Simulation summary

We ran rev-vdW-DF2 on SiFI2 adsorbate on Ni-terminated δ-Ni2Si(100) (lattice axes b < a < c) (remark: some starts fell apart, so it may be short-lived) and found that its net charge of the adsorbed species by Bader analysis is 0.03 e, its Δφ on adsorption at 1.05 nm² per adsorbate is 0.06 eV and its highest harmonic wavenumber of the adsorbate is 830 1/cm.
We ran ωB97X-D3(BJ) on gaseous Hf(OEt)3⁺ (singlet, cation of: triethoxohafnium) and found that its zero-point energy is 5.787 eV.
When $\mathrm{C_{Mg}}$ in MgO (Fm-3m) (defect charge -2, 2S = 2, off-center C (vacancy-interstitial-like geometry), n$_{def}$ = 1×10²⁰ cm⁻³, phonon-carrier scattering not included) is calculated with r²SCAN + T-matrix and Boltzmann transport (remark: this method missed its lab check on dopants that give free carriers; the defect's scattering is probably a little low; leaves out scattering by the defect's spin or reorientation), the phonon thermal conductivity k$_{ph}$ at 300 K for a Casimir length of 20 nm is 14.0 W/(m·K), the phonon thermal conductivity k$_{ph}$ at 300 K for a Casimir length of 100 nm is 19.8 W/(m·K) and the phonon thermal conductivity k$_{ph}$ at 300 K for a Casimir length of 1000 nm is 25.2 W/(m·K).
We ran r²SCAN+rVV10 on the reaction Hf(NEtMe)4 → C12H31HfN4* + H* (by C-H scission, with the H going to the surface's N; Hf(NEtMe)4 = tetrakis(ethylmethylamido)hafnium) on pristine TiN(100) (1.16 nm² periodic slab model) (remark: this method missed its lab check on barriers; crowded by its periodic images) and found that its activation barrier relative to the adsorbed state is 1.23 eV and its TS energy relative to separated reactants is -1.65 eV.
We ran LDA on r²SCAN geometries on the stacking fault denoted (4,3) in Zhdanov's notation, lying in the (0001) plane of SiC (P6$_3$mc) (6H stacking, Zhdanov indices ordered towards the Si-face side) and found that its electron potential energy discontinuity at the fault, positive if higher on the cation-face side is -0.044 eV.
When the reaction Mg* + 2 F* + 2 HCl(g) → Mg vacancy + MgCl2(g) + 2 HF(g) at a top Mg atom (originally bonded to 5 F) on MgF2(110) (1.58 nm² cell) is calculated with HSE06-D3(BJ)//r²SCAN+rVV10 (remark: r2SCAN+rVV10 missed its lab check on which materials etch), the energy of the overall reaction per atom removed is 5.43 eV.
When N_O in a-InGaZnO$_4$ (cooling rate 270 K/ps) (E$_F$ = E$_C$, with ½N$_2$ and ½O$_2$ as reference states) is calculated with HISS (remark: a learned potential made the glass; not checked against measurements, and a related check on crystals missed), the standard deviation of the formation energy over sites, charge state +1 is 0.53 eV and the standard deviation of the formation energy over sites, charge state -1 is 0.35 eV.
We ran PBEsol + Boltzmann transport with a constant mean free path on Y5Pt3 (P63/mcm) (r2SCAN structure) (remark: the same calculation in r2SCAN missed its lab check; the mean Hall coefficient's sign depends on the scattering that is assumed; so anisotropic that a polycrystal's value can lie far from the mean) and found that its 1/(e·abs(mean R$_H$)) at 295 K is 19.9 ×10²² cm⁻³ and its Hall mobility at 295 K normalized to a 1 nm mean free path is 0.152 cm² V⁻¹ s⁻¹.
We ran ωB97X-D3(BJ) on gaseous Hf(OH)2⁻ (doublet, anion of: dihydroxohafnium) and found that its zero-point energy is 0.629 eV and its harmonic wavenumber of the highest-frequency mode is 4054 1/cm.
We ran optB88-vdW//r²SCAN+rVV10 on the reaction [C6H6N]* + Ru(tmm)(CO)3 → [C6H6N]Ru(tmm)(CO)2* + CO (Ru(tmm)(CO)3 = tricarbonyl(trimethylenemethane)ruthenium) at a full inhibitor layer of aniline (bound by aniline → C6H6N* + H*; 1.4 per nm²), less one molecule per cell, on dehydrated surface of amorphous SiO$_2$ bearing strained, exposed Si centers and 1.4 free OH groups per square nanometer (1.45 nm² periodic slab model) (remark: not checked against measurements; an unconfirmed saddle; one patch of a glass that a learned potential made; the slab has a lower form) and found that its TS energy relative to separated reactants is 1.23 eV and its activation barrier relative to the adsorbed state is 2.07 eV.
When Lu$_5$Pt$_3$ (P6$_3$/mcm) (after r2SCAN structural relaxation) is calculated with r²SCAN + SOC + Boltzmann transport with a constant mean free path (remark: the same calculation in r2SCAN missed its lab check; a component's sign depends on the scattering that is assumed), the weak-field ordinary Hall coefficient at 295 K with the magnetic field along the a axis is 1.23 ×10⁻¹⁰ m³/C, the ordinary Hall resistivity per unit field ρ$_H$/B at 295 K for weak B along c (negative for electron-like conduction) is -4.43 ×10⁻¹⁰ m³/C and the ordinary ⟨R$_H$⟩ (295 K, B → 0, orientation average) is -0.657 ×10⁻¹⁰ m³/C.
We ran DD-PBE0 on HSE06 geometries on the $\mathrm{Vac_{N}}$–$\mathrm{Mg_{Ga}}$ center in wurtzite GaN (P6$_3$mc) (charge +1, spin 1/2, about Cs symmetry, nucleus: Mg with 3 N at 1.99 to 2.01 Å, part of the defect, 3.44 Å from the atom with the most spin) (remark: this charge is never the stable one; the isotropic part lacks core polarization) and found that its ²⁵Mg isotropic hyperfine coupling constant is -4.57 MHz and its anisotropic ²⁵Mg hyperfine coupling constant b (A∥ = a + 2b) is -1.38 MHz.
We ran RPBE on migration of the $\mathrm{W_{Cu}}$–$\mathrm{Vac_{Cu}}$ pair in Cu (Fm-3m) (path: the lowest for long-range travel) (remark: a rival form or path lies close; the same calculation in PBEsol missed its lab check) and found that its activation volume for migration (positive when the barrier increases with pressure) is -1.2 Å^3, its rate of change of the diffusion barrier with equibiaxial tensile strain in the (111) plane, lowest value over orientations is -10 meV/%, its biaxial strain sensitivity of the activation energy for migration, (111) plane, tension positive, signed maximum over orientations is 35 meV/%, its (∂E$_m$/∂ε)_min over orientations, uniaxial stress along [100], tension positive is -75 meV/% and its highest change in migration barrier per unit tensile strain over all orientations, uniaxial stress along [100] is 40 meV/%.
We ran r²SCAN+rVV10 on tetragonal (P42/nmc) ZrO2 with Ga on 6.25% of the cation sites and compensating vacancies on 1.56% of the O sites (clamped to the polar phase's (111) plane at +3% biaxial strain, in its own lowest orientation, one quasi-random Zr30Ga2O63 cell) (remark: the tetragonal cell is distorted, and is tetragonal only on average) and found that its CN_eff(Ga) is 4.2, its average bond length l$_{av}$ of Ga is 1.907 Å, its CN_eff(Zr) is 6.2, its average bond length l$_{av}$ of Zr is 2.139 Å, its CN_eff(O) is 3.1 and its average bond length l$_{av}$ of O is 2.122 Å.
We ran ωB97M-V//ωB97X-D3(BJ) on the gas-phase oxidative addition RhCp(CO) + CH3OH → RhH(CH3O)Cp(CO) (remark: this method missed its lab check on activation energies) and found that its ΔH‡(298 K) relative to separated reactants on the singlet surface is 11.0 kJ mol⁻¹.
When the gas-phase reaction W(NtBu)2(OiPr)2 → W(NtBu)2H(OiPr) + Me2CO is calculated with transition-state theory on ωB97M(2)//PBE0-D3(BJ) (remark: not checked against measurements), the log10 of the first-order rate coefficient at the high-pressure limit, in s⁻¹, at 200 °C is -3.5, the log10 of the first-order rate coefficient at the high-pressure limit, in s⁻¹, at 300 °C is -0.5 and the log10 of the first-order rate coefficient at the high-pressure limit, in s⁻¹, at 400 °C is 1.6.